DFT results

Crystal; System; Functional; Remark; E_diss at 0 K [eV]
OH neutral loss (SiH(OH)2⁻ → SiH(OH)⁻, gas phase); -; ωB97M-V//ωB97X-D3(BJ); not checked against measurements; 4.78
SbCl⁻ + Cl dissociation channel of isolated SbCl2⁻; -; ωB97M-V//ωB97X-D3(BJ); "not checked against measurements; a ground state's spin is unsure"; 3.55
gas-phase dissociation MoO(OEt)⁻ → MoO + OEt⁻; -; ωB97M-V//ωB97X-D3(BJ); not checked against measurements; 3.94
the gas-phase dissociation Ba(OH)⁺ → Ba + OH⁺; -; ωB97M-V//ωB97X-D3(BJ); not checked against measurements; 12.98
gas-phase dissociation AlCpMe2⁺ → AlMe2 + Cp⁺; -; ωB97M-V//ωB97X-D3(BJ); not checked against measurements; 3.84
gas-phase dissociation Rh(iPr-amd)(CO)2⁻ → Rh(CO)2⁻ + iPr-amd; iPr-amd: N,N'-diisopropylacetamidinato; ωB97M-V//ωB97X-D3(BJ); not checked against measurements; 2.44
the gas-phase dissociation AsOI2⁺ (rearranged) → AsOI + I⁺; -; ωB97M-V//ωB97X-D3(BJ); not checked against measurements; 2.47
gas-phase dissociation Si(OMe)3(OAc)⁺ → Si(OMe)3 + OAc⁺ (rearranged); -; ωB97M-V//ωB97X-D3(BJ); not checked against measurements; 3.81
gas-phase dissociation Hf(OtBu)2⁺ → Hf(OtBu) + OtBu⁺ (rearranged); -; ωB97M-V//ωB97X-D3(BJ); not checked against measurements; 5.08
GeHI⁻ + I dissociation channel of isolated GeHI2⁻; -; ωB97M-V//ωB97X-D3(BJ); not checked against measurements; 3.05
GeH2(OH)⁺ formation via neutral loss of OH from GeH2(OH)2⁺ in the gas phase; -; ωB97M-V//ωB97X-D3(BJ); not checked against measurements; 1.32
gas-phase dissociation GeMe2F⁻ → GeMe2 + F⁻; -; ωB97M-V//ωB97X-D3(BJ); "not checked against measurements; a structure keeps a stray imaginary mode"; 2.74
gas-phase dissociation SnH(vinyl)⁺ (rearranged) → SnH + C2H3⁺; -; ωB97M-V//ωB97X-D3(BJ); not checked against measurements; 4.58
gas-phase dissociation YHEt2⁺ (rearranged) → YEt2 + H⁺; -; ωB97M-V//ωB97X-D3(BJ); not checked against measurements; 9.36
gas-phase dissociation Zr(NH2)(NMe2)⁻ → Zr(NMe2) + NH2⁻; -; ωB97M-V//ωB97X-D3(BJ); "not checked against measurements; a ground state's spin is unsure"; 4.03
the gas-phase dissociation TaH2Cl⁺ → TaHCl + H⁺; -; ωB97M-V//ωB97X-D3(BJ); "not checked against measurements; a ground state's spin is unsure"; 8.97